Task: estimate the spin-polarised G₀W₀@HSE06 result for VAl2O5 in C2/c (start: HSE06).
Answer: margin from the conduction edge up to the lowest empty d level by G0W0 from HSE06 0.00 eV

Q: What does DFT (r2SCAN) give for a (010) slab of CaAsP2 in P-1?
A: The ionization energy is 3.82 eV.

Q: What does hybrid DFT (HSE06) give for InHgPSe in R3m?
A: The theoretical band gap is 0.60 eV.

Q: What does DFT (r2SCAN) give for a (100) slab of Mo4Pr2O15 in P-1 (remark: perhaps lowered by a distortion)?
A: The surface energy is 0.43 J/m2.